Calculated properties

With an independent-particle absorption spectrum (r²SCAN+D4, shifted to HSE06's gap), we obtain for NbSBr (R3m) (remark: by direct transitions alone, 0.46 eV above the indirect gap) an absorption onset (α = 1 μm⁻¹) of 1.48 eV.

With r²SCAN+rVV10 with independent particles and r²SCAN+rVV10's gap, where absorption reaches 1 per μm, we obtain for CsHgScSe3 (Cmcm) (gap: own, wavelength: 2000, thickness: 500) an absorption onset (α = 1 μm⁻¹) of 1.86 eV.

With r²SCAN with independent particles and G0W0's gap, where absorption reaches 1 per μm, we obtain for Ga3ZnTc5Si6 (#1) (gap: G0W0, wavelength: 589, thickness: 500) an absorption onset (α = 1 μm⁻¹) of 0.73 eV.

Calculations on B3AsSe6 (P31m) with r²SCAN with independent particles and HSE06's gap, where absorption reaches 1 per μm (remark: by direct transitions alone, 0.43 eV above the indirect gap) yield an absorption onset (α = 1 μm⁻¹) of 1.83 eV.

With r²SCAN+rVV10 with independent particles and HSE06's gap, where absorption reaches 1 per μm, we obtain for Sn4Br7Cl (#6) (remark: by direct transitions alone, 0.13 eV above the indirect gap) an absorption onset (α = 1 μm⁻¹) of 3.53 eV.

Calculations on Nb2Ti3ZnO12 (#65) with r²SCAN with independent particles and HSE06's gap, where absorption reaches 1 per μm (remark: 0.50 eV above the gap) yield an absorption onset (α = 1 μm⁻¹) of 3.91 eV.

Calculations on KCuTe (P63/mmc) (gap: own, wavelength: 589, thickness: 500) with r²SCAN+rVV10 with independent particles and r²SCAN+rVV10's gap, where absorption reaches 1 per μm yield an absorption onset (α = 1 μm⁻¹) of 1.17 eV.

Calculations on GaO (#194) with r²SCAN+rVV10 with independent particles and HSE06's gap, where absorption reaches 1 per μm (remark: by direct transitions alone, 0.21 eV above the indirect gap) yield an absorption onset (α = 1 μm⁻¹) of 2.39 eV.

Calculations on CdCuSbSe4 (#82) with r²SCAN+rVV10 with independent particles and HSE06's gap, where absorption reaches 1 per μm yield an absorption onset (α = 1 μm⁻¹) of 0.98 eV.

Calculations on alpha-ZrNBr with r²SCAN+D4 with independent particles and r²SCAN+D4's gap, where absorption reaches 1 per μm yield an absorption onset (α = 1 μm⁻¹) of 2.23 eV.

With r²SCAN+rVV10 with independent particles and G0W0's gap, where absorption reaches 1 per μm, we obtain for ThTe2 (#62) (gap: G0W0, wavelength: 1064, thickness: 500) an absorption onset (α = 1 μm⁻¹) of 1.09 eV.

With r²SCAN with independent particles and HSE06's gap, where absorption reaches 1 per μm, we obtain for WSnO4 (#14) (remark: by direct transitions alone, 0.06 eV above the indirect gap) an absorption onset (α = 1 μm⁻¹) of 3.20 eV.

With r²SCAN+rVV10 with independent particles and HSE06's gap, where absorption reaches 1 per μm, we obtain for WTeO5 (#4) (gap: HSE06, wavelength: 589, thickness: 500) an absorption onset (α = 1 μm⁻¹) of 3.76 eV.

Calculations on rhombohedral GeSe with an independent-particle absorption spectrum (r²SCAN, shifted to HSE06's gap) yield an absorption onset (α = 1 μm⁻¹) of 0.71 eV, a high-frequency dielectric constant ε∞ in the independent-particle approximation of 25.69, a difference in optical absorption threshold between polarizations of 0.08 eV and a theoretical absorption onset relative to the band gap of 0.04 eV.

With r²SCAN with independent particles and HSE06's gap, where absorption reaches 1 per μm, we obtain for CsMoAsO6 (Ima2) an absorption onset (α = 1 μm⁻¹) of 3.53 eV.

With r²SCAN with independent particles and vdW-DF3-opt2's gap, where absorption reaches 1 per μm, we obtain for SnSrSeS (#119) (remark: by direct transitions alone, 0.05 eV above the indirect gap) an absorption onset (α = 1 μm⁻¹) of 0.90 eV.

With r²SCAN with independent particles and r²SCAN's gap, where absorption reaches 1 per μm, we obtain for AsSeI (#156) (gap: own, wavelength: 589, thickness: 500) (remark: by direct transitions alone, 0.04 eV above the indirect gap) an absorption onset (α = 1 μm⁻¹) of 1.49 eV.

With r²SCAN+rVV10 with independent particles and r²SCAN+rVV10's gap, where absorption reaches 1 per μm, we obtain for BaNa4Sb2 (#166) an absorption onset (α = 1 μm⁻¹) of 1.44 eV.

With r²SCAN with independent particles and HSE06's gap, where absorption reaches 1 per μm, we obtain for Ti2CaSrO6 (#63) an absorption onset (α = 1 μm⁻¹) of 3.84 eV.

Calculations on GaSbO4 (#65) (gap: HSE06, wavelength: 589, thickness: 500) with r²SCAN with independent particles and HSE06's gap, where absorption reaches 1 per μm yield an absorption onset (α = 1 μm⁻¹) of 3.80 eV.

Calculations on LiAgMgI4 (I-4) with an independent-particle absorption spectrum (r²SCAN+rVV10, shifted to HSE06's gap) yield an absorption onset (α = 1 μm⁻¹) of 4.14 eV, a high-frequency dielectric constant ε∞ in the independent-particle approximation of 3.81, a Vd of 22.5, a difference in optical absorption threshold between polarizations of 0.08 eV and a theoretical absorption onset relative to the band gap of 0.04 eV.

With r²SCAN+rVV10 with independent particles and HSE06's gap, where absorption reaches 1 per μm, we obtain for CsBr4Cl (P21/m) (remark: by direct transitions alone, 0.43 eV above the indirect gap) an absorption onset (α = 1 μm⁻¹) of 3.37 eV.

Calculations on Na3Nb3O12B2 (#189) with r²SCAN with independent particles and HSE06's gap, where absorption reaches 1 per μm (remark: 0.78 eV above the gap) yield an absorption onset (α = 1 μm⁻¹) of 4.22 eV.

With r²SCAN+rVV10 with independent particles and HSE06's gap, where absorption reaches 1 per μm, we obtain for Ag2BaGeSe4 (#23) (remark: 1.32 eV above the gap) an absorption onset (α = 1 μm⁻¹) of 2.24 eV.